{"formula": "CaCu₄P₂", "sg": "P4₂/mnm", "xc": "r²SCAN", "ε_2 at 3 eV excluding the intraband (Drude) term": 12, "ε_2 at 5 eV excluding the intraband (Drude) term": 7.4}
{"formula": "Pd₇Cu₂", "sg": "C2/m", "xc": "r²SCAN", "rigidity modulus [GPa]": 52.5, "Young's modulus [GPa]": 143, "transverse contraction ratio": 0.37, "density [g cm⁻³]": 11.3, "B [GPa]": 179, "elastic anisotropy index Aᵁ": 1.7}
{"formula": "V4MoMn5", "sg": "P4/mmm", "xc": "r²SCAN", "formation enthalpy [eV per atom]": -0.1}
{"formula": "TiHSeCl", "sg": "R3m", "xc": "r²SCAN+rVV10", "EFG V_zz (Ti) [×10²¹ V/m²]": 0.73, "electric field gradient asymmetry η at the titanium nucleus": 0.00, "Ti quadrupolar coupling magnitude [MHz]": 4.35, "highest pure quadrupole resonance frequency of titanium [MHz]": 0.932, "EFG V_zz (H) [×10²¹ V/m²]": -0.67, "electric field gradient asymmetry η at the hydrogen nucleus": 0.00}